Simulation summary

trigonal ordered HfS$_{0.4}$Se$_{1.6}$ (P-3m1, #164), (0001)-plane biaxial strain: +1.5% by DFT-PBE → theoretical smallest direct gap 1.259 eV
tetragonal LaHf$_2$TaO$_8$ (I-4, #82) by revPBE → theoretical smallest direct gap 4.049 eV
tetragonal AgGaTe$_2$ (I-42d, #122) by TPSS → theoretical smallest direct gap 0.464 eV [observed: band gap = 1.35 eV (chalcopyrite)]
TlI, atomically thin sheet, in-plane ε$_{xx}$ = ε$_{yy}$ = +3% by PBE0@PBE → theoretical smallest direct gap 4.344 eV
trigonal SnO$_2$ (P3$_2$21, #154) by WC → theoretical smallest direct gap 1.846 eV [observed: SnO2 (P42/mnm): band gap = 3.5 eV (approximate)]
trigonal Zn$_2$GeS$_3$ (P3m1, #156) by DFT (LDA) → theoretical smallest direct gap 1.167 eV
perovskite KZnF3 (Pm-3m) by HSE06@PBE → theoretical smallest direct gap 7.830 eV
monoclinic ordered Na$_{0.25}$Li$_{1.75}$O (Cm, #8), (010)-plane biaxial strain: +1% by HSE06@PBE → theoretical smallest direct gap 5.889 eV